n = 2 Ruddlesden–Popper Ti₂Sr₃O₇, Ag on the Ti site, 1 in 8; r2SCAN+D3(BJ) (remark: doubtful: it includes the strain energy of another functional's geometry); ΔE_sub: 11.7 eV
FeCu4Se3S (space group Cm); r2SCAN; calculated density: 5.772 g/cm³; mean nearest-neighbour distance: 2.323 angstrom; a-axis length: 7.743 angstrom; cell parameter along the b axis: 7.812 angstrom; c: 6.697 angstrom; β angle of the conventional unit cell: 124.7 deg